Calculated properties

HSE06 ΔSCF on r2SCAN geometries gives Sb on Ga's site in InGaZnO4 (P2/m) (Ga and Zn ordered in rows, charge +2, atom: Zn with 5 O at 1.93 to 2.46 Å, 3.3 Å from the defect) (remark: such values missed their lab check, which had only other elements) a Zn 2p binding energy shift with respect to the pristine bulk of 1.04 eV.